First-principles data

| Crystal | System | Functional | Remark | Electron-impact ionization rate coefficient (Maxwellian electrons, kT = 2 eV) [m³/s] | Electron-impact ionization rate coefficient (Maxwellian electrons, kT = 3 eV) [m³/s] | Electron-impact ionization rate coefficient (Maxwellian electrons, kT = 5 eV) [m³/s] | Electron-impact ionization rate coefficient (Maxwellian electrons, kT = 10 eV) [m³/s] |
|---|---|---|---|---|---|---|---|
| gaseous GaH2Br | name: bromodihydridogallium | binary-encounter-Bethe (BEB) theory on Hartree-Fock orbitals with an ωB97M-V threshold | not checked against measurements | 2.3e-16 | 2e-15 | 1.3e-14 | 6.2e-14 |